{"formula": "gaseous ZnEt2(PMe3)", "case": "name: diethyl(trimethylphosphine)zinc", "xc": "PBE0-D3(BJ)//ωB97X-D3(BJ)", "remark": "not checked against measurements; the ion is at best metastable", "VDE of the anionic complex of weakly interacting fragments [eV]": 0.35}
{"formula": "α-quartz SiO₂", "sg": "P3₂21", "case": "Ptᵢ, charge 0, atom: O with 2 Si at 1.64 to 1.80 Å and 1 Pt at 2.01 Å, 2.0 Å from the defect", "xc": "r2SCAN", "ground-state partial charge on oxygen from Bader analysis [e]": -1.44, "O Bader charge variation ΔQ with respect to the perfect lattice [e]": 0.18}
{"formula": "intermetallic IrAl", "sg": "Pm3̄m", "case": "substrate-free layer, 0.64 nm thick, parallel to the (110) plane, 3-atomic-layer slab, ordered H adsorption on the top side at a coverage of 7.9 × 10¹⁴ atoms/cm²", "xc": "r2SCAN", "H height above the topmost atom of the film [Å]": 1.36, "shortest H–Ir adsorbate–substrate distance [Å]": 1.62}
{"formula": "cristobalite-like GeSe₂", "sg": "I4̄2d", "case": "Cr_Ge", "xc": "HSE06", "minimum Cr–Se interatomic distance in charge state +1 [Å]": 2.30, "off-center displacement of Cr (charge state +1) [Å]": 0.01, "minimum Cr–Se interatomic distance in charge state 0 [Å]": 2.33, "off-center displacement of Cr (charge state 0) [Å]": 0.01, "minimum Cr–Se interatomic distance in charge state -1 [Å]": 2.39, "off-center displacement of Cr (charge state -1) [Å]": 0.22}
{"formula": "Si–O cleavage reaction Si(CH₃)₃–OSiH₃ + H2O in aqueous solution (ethylenediamine-assisted, cluster model of low-k OSG)", "case": "3 additional explicit H₂O, etchant at 1 mol L⁻¹, associative reaction path", "xc": "r2SCAN-D4/SMD//B3LYP-D4", "remark": "this method missed its lab check", "Gibbs free energy of the reactant complex relative to the separated reactants at 25 °C [kJ/mol]": 22.8, "Gibbs free energy difference ΔG at 25 °C of transition state 1 (Si-O formation accompanied by H transfer) with respect to the sum of the isolated reactants [kJ/mol]": 85.0, "free energy ΔG of the reaction intermediate referenced to infinitely separated reactants (adduct, 25 °C) [kJ/mol]": 81.1, "ΔG_TS2 relative to the free reactants (Si-O breaking, T = 25 °C) [kJ/mol]": 85.3, "relative Gibbs energy of the post-reaction complex (25 °C, separated reactants as zero) [kJ/mol]": 19.6}
{"formula": "diamond cubic Si", "case": "V_Si–As_Si, lowest-energy structure on the migration pathway", "xc": "HSE06", "remark": "the same calculation in r2SCAN missed its lab check", "lowest eigenvalue of the elastic dipole tensor in charge state -1, with the Fermi level at the VBM (positive for lattice expansion) [eV]": -11.2, "elastic dipole P_mid (intermediate eigenvalue, positive for outward expansion of the crystal), charge -1, EF = VBM [eV]": -11.2, "elastic dipole tensor, max. principal value (q = -1, EF at VBM, > 0 for expansion) [eV]": -2.2}
{"formula": "first transition state in the aqueous cleavage of the Si-Si bond of Si(SiH3)F2-SiH3 (a cluster model of silicon) by HF with HCl", "case": "3 further explicit waters, etchant at 1 mol/L, its parts already together, associative path; at this point: Si-F forms and H transfer", "xc": "ωB97M-V/SMD//B3LYP-D4", "Wiberg bond index of the Si–Si bond to the leaving group": 0.94, "IAO partial charge of the central Si [e]": 1.15, "IAO partial charge of the leaving silicon atom [e]": 0.37, "Wiberg bond index of the forming Si–F bond": 0.15}
{"formula": "non-crystalline In–Ga–Zn oxide with [In]:[Ga]:[Zn] = 10:1:1", "case": "In atom (bonded to 5 O at 2.06 to 2.13 Å), quenched, defect-free, sample ID 1", "xc": "r2SCAN with semicore states", "remark": "such values missed their lab check, which had only other elements; a learned potential made the glass", "¹¹⁵In C_Q [MHz]": 292}
{"formula": "the reaction SiBrI3* → SiI3* + Br* on Si-terminated tetragonal MoSi2(112)", "xc": "harmonic transition-state theory on rev-vdW-DF2", "remark": "this method missed its lab check on barriers", "log10 kf(200 °C) in s⁻¹": 10.7, "log10 kf(300 °C) in s⁻¹": 11.1, "log10 kf(400 °C) in s⁻¹": 11.4, "log10 of the site-normalized backward rate constant in s⁻¹ at unit coverages, 300 °C": -2.7, "log10 of the reactive uptake coefficient per gas-surface collision at T = 300 °C": -0.1}
{"formula": "gas-phase DEA channel NH₂OH + e⁻ → NH₂ + OH⁻", "case": "parent molecule: hydroxylamine", "xc": "B2GP-PLYP-D3(BJ)//ωB97X-D3(BJ)", "remark": "not checked against measurements", "thermodynamic threshold (T = 0 K) [eV]": 0.79}
{"formula": "antiparallel bilayer PtS₂ with AbC AcB stacking", "case": "under 1 GPa of vertical compressive stress, atomic planes lettered upward, capitals mark anions", "xc": "rev-vdW-DF2", "remark": "not checked against measurements", "potential step ΔV (upper minus lower vacuum) [mV]": 123.4, "in-plane rigid-layer mode frequency [cm-1]": 23.4, "interlayer breathing mode of rigid layers [cm-1]": 36.8, "avg. ESP at upper-layer atoms minus avg. ESP at lower-layer atoms [mV]": 113.8}
{"formula": "Mg2Cu3Si", "sg": "P63/mmc", "xc": "RPBE", "remark": "not checked against measurements", "(ħω_p,a)² [eV²]": 19.2, "c-axis Drude plasma energy squared [eV²]": 41.2}
{"formula": "aluminum nitride AlN", "sg": "P6₃mc", "case": "cleavage along a (101̄0) plane doped with Mg at Al sites, WZ structure, 1 Mg per 4 primitive 2D cells (1.62 per nm²), cell charge q = 0, layer spacing at the cut 1.79 Å, Al and N outermost on each face, Mg in the still intact crystal", "xc": "r2SCAN", "QTAIM atomic charge q(Mg) [e]": 1.61, "nearest Mg–N separation [Å]": 2.007, "μ(Mg) [μ_B]": 0.01, "expansion perpendicular to the sheet [Å]": 0.06}
{"formula": "the aqueous cleavage of the Si-O bond of Si(OH)2F-OSi(OH)3 (a cluster model of SiO2) by water (helped by F⁻)", "case": "3 further explicit waters, etchant at 1 mol/L, associative path", "xc": "ωB97M-V/SMD//B3LYP-D4", "remark": "this method missed its lab check", "gas-phase electronic contribution to the activation free energy at 25 °C [kJ/mol]": 66.7, "continuum solvation term of the activation Gibbs energy ΔG‡ at 25 °C [kJ/mol]": -18.3, "ΔZPVE term in ΔG‡ (25 °C) [kJ/mol]": 2.1, "thermal correction to ΔH‡ at 25 °C (ZPE not included) [kJ/mol]": -2.8, "entropy term (-TΔS) of the free energy barrier at 25 °C [kJ/mol]": 6.5}
{"formula": "dissociation of adsorbed CHCCHCC into adsorbed CCCHCC and H on the Al/Ni-terminated NiAl(110) surface", "xc": "r2SCAN+rVV10//rev-vdW-DF2", "remark": "the same calculation in rev-vdW-DF2 missed its lab check", "activation barrier relative to the adsorbed reactant [eV]": 0.91}
{"formula": "beta-Ga₂O₃", "case": "Auᵢ", "xc": "r2SCAN", "remark": "the guest may have taken a host atom's site; this charge state isn't settled", "Bader charge on Au for defect charge state q = +4 [e]": 1.38}
{"formula": "reaction Al(N(CH3)2)2(Cp)* → Al(N(CH3)2)2* + (Cp)* on Al-terminated Al3Ti(110)", "xc": "harmonic transition-state theory on RPBE//rev-vdW-DF2", "remark": "the barrier may be too low, as DFT didn't follow the whole path", "log10 kf(200 °C) in s⁻¹": 9.0, "log10 kf(300 °C) in s⁻¹": 9.7, "log10 kf(400 °C) in s⁻¹": 10.2, "log10 of the site-normalized backward rate constant in s⁻¹ at unit coverages, 300 °C": 2.4, "log10 of the reactive uptake coefficient per gas-surface collision at T = 300 °C": -5.5}
{"formula": "Si dangling bond (backed by one Ge, one O and one Si) with Sb in place of the Si near the interface of HfO2/SiO2 on Si0.75Ge0.25(001) strained to Si", "case": "0.6 Å deep in Si₀.₇₅Ge₀.₂₅, from interface 1 at its top (001) face bordering SiO₂", "xc": "HISS", "remark": "one site in one model; not checked against measurements", "passivation reaction energy (negative if exothermic) exchanging atoms with rhombohedral Sb and Si (Fermi level at mid-gap of Si0.75Ge0.25) [eV]": 0.23}
{"formula": "polar o-Hf₀.₅Zr₀.₅O₂ co-doped on the cation sublattice with In (6.25%) and Ta (6.25%)", "case": "fully relaxed Hf₁₄Zr₁₄In₂Ta₂O₆₄ supercell, one special quasi-random structure", "xc": "r2SCAN", "εr^S (static, mean)": 23.9, "static dielectric constant for E ∥ a (long axis), clamped cell": 20.7, "clamped static relative permittivity along b": 26.2, "low-frequency dielectric constant along [001], the polar axis, at constant strain": 24.9}
{"formula": "gas-phase reaction Hf(CH3O)3Cp + Si(NH2)4 → Hf(NHSi(NH2)3)(CH3O)2Cp + CH3OH", "case": "second reactant: a molecular model of an amino group; surface modeled: silicon nitride", "xc": "transition-state theory with Eckart tunneling on r2SCAN-D4//ωB97X-D3(BJ)", "remark": "not checked against measurements; another of the model's groups binds in the highest saddle, which may lie too low; overstated, as the saddle lies below the reactants", "log₁₀ of the second-order rate constant (cm³ molecule⁻¹ s⁻¹) in the infinite-pressure limit at 100 °C": -17.2, "log₁₀ of the second-order rate constant (cm³ molecule⁻¹ s⁻¹) in the infinite-pressure limit at 200 °C": -17.0, "log₁₀ of the second-order rate constant (cm³ molecule⁻¹ s⁻¹) in the infinite-pressure limit at 300 °C": -16.9, "log₁₀ of the second-order rate constant (cm³ molecule⁻¹ s⁻¹) in the infinite-pressure limit at 400 °C": -16.8}
{"formula": "aqueous-phase Ge–Si bond scission in the SiGe cluster model Ge(SiH₃)(OH)₂-SiH₃ by HF in the presence of HCl", "case": "3 additional explicit water molecules, 1 M preassociated etchant, direct pathway without an adduct, not the lowest pathway found", "xc": "LC-ωPBE-D3(BJ)/SMD//B3LYP-D4", "remark": "this method missed its lab check; ωB97M-V's barriers for Ge and SiGe are far above those from measured etch rates", "effective activation Gibbs energy at 25 °C (maximum rise above the lowest preceding minimum, reactants included) [kJ/mol]": 166.8}
{"formula": "β-Si₃N₄(0001) surface with 6.0 NH₂ and 6.0 NH groups per nm²", "case": "Al atom (in C4H10Al; bonded to 2 C, and to 3 N of the surface) of the adsorbed product of the step N-H* + AlEt3 → N-AlEt2* + C2H6, adsorption density 0.67 nm⁻²", "xc": "HSE06 ΔSCF on r2SCAN+rVV10 geometries", "remark": "its lab check passed, but had no case like this; its calibration, in a metal, may not carry over; the product may have lower forms", "EB(Al 2p3/2) (adsorbate-free surface E_vac = 0, calibrated to one experimental line) [eV]": 76.45}
{"formula": "low-density a-InGaZnO₄ model with ρ = 4.75 g·cm⁻³", "case": "O atom (bonded to 1 Ga and 2 Zn; 2.78 Å from the defect) at an O vacancy (charge 0; the missing O was bonded to 1 In and 3 Zn; nearest metals Zn at 1.6 Å, In at 1.6 Å, Zn at 2.3 Å, Zn at 3.0 Å and Zn at 3.1 Å)", "xc": "r2SCAN", "remark": "not checked against measurements; a learned potential made the glass; includes a lasting rearrangement of the glass; with the core hole its sign may differ", "initial-state O 1s core-level shift (CLS) from the mean O binding energy in the defect-free film [eV]": 0.12, "change in the atom's initial-state O 1s binding energy on introducing the defect [eV]": 0.34}
{"formula": "clean ruthenium (0001) surface", "case": "reaction [C4H8O3P]H* + RuO4 → [C4H8O3P]ORuO2(OH)* at a full inhibitor layer of butylphosphonic acid (bound by BuPO3H2 → PC4H10O3* + ½ H2; 5.7 per nm²), 1.57 nm² supercell", "xc": "optB88-vdW//r2SCAN+rVV10", "remark": "not checked against measurements; the adsorbed precursor is ionized, so this holds only at about one per cell; the reference layer relaxed to a lower form", "reaction barrier from the adsorbed state [eV]": 1.44}